First-principles data

GaAl$_3$Ni$_4$Ca$_2$ (C222, #21) | DFT-LDA (remark: doubtful: it includes the strain energy of another functional's geometry) | mixing energy relative to CaNi$_2$Ga$_2$ and CaNi$_2$Al$_2$ in the I4/mmm structure: -0.634 meV/atom